We ran optB88-vdW on ordered BaS₀.₅Se₀.₅ (space group No. 123) and found that its volume is 35.5 Å³ per atom.
When ordered AuGaSe₁.₅S₀.₅ (space group No. 8) is calculated with r2SCAN+D3(BJ), the hole mass (harmonic mean over directions) is 0.505 m_e, the highest zone-centre vibration of the computed cell is 351.4 cm⁻¹ and the energy of mixing from AuGaSe2 and AuGaS2 in the I-42m structure is 1.853 meV/atom.
We ran PBEsol on Al₄GaN₂P₃ (space group No. 119) ((001) in-plane biaxial strain of +0.8%) and found that its volume is 15.8 Å³ per atom.
We ran HSE06 on GaTiZr₄ (space group No. 123) (remark: doubtful: it includes the strain energy of another functional's geometry) and found that its formation energy is -0.13 eV per atom.